Simulation summary

crystal & space group & theory & result \\
\hline
monoclinic K$_2$In$_2$BiSb & C2/m & r2SCAN+rVV10 & transmittance of daylight through a film 10 nm thick 30 %; plasmonic quality −ε1/ε2 at 1550 nm 0.00; reflectance at 1550 nm 36 %; contrast of the reflectance between polarisations at 1550 nm 6 points \\
LiBO2 & Pnma & r2SCAN+rVV10 & net moment 0.0 μB per atom \\